First-principles data

## Ca$_{2}$AlTaO$_{6}$ (Fm-3m)
HLE17 results
remark: doubtful
m$_{h}$* (harmonic average over directions): 1.341 mₑ

## PbZnS$_{2}$ (P3m1), at 2 GPa
DFT (LDA) results
m$_{h}$* (harmonic average over directions): 0.526 mₑ

## C$_{3}$H$_{6}$Cl$_{6}$Si$_{3}$ (P-1), at 0.5 GPa
r²SCAN+D3(BJ)-ATM results
m$_{h}$* (harmonic average over directions): 2.754 mₑ

## Ba$_{3}$MgTa$_{2}$O$_{9}$ (barium magnesium tantalate) (P-3m1), at 3 GPa
MS2 results
remark: doubtful
m$_{h}$* (harmonic average over directions): 1.271 mₑ